compound & space group & theory & average QTAIM atomic volume of Mn [Å³] & average QTAIM atomic volume of Pa [Å³] & average QTAIM atomic volume of Se [Å³] \\
\hline
MnPa$_{2}$Se$_{6}$ & #14 & r²SCAN & 11.2 & 19.8 & 27.4 \\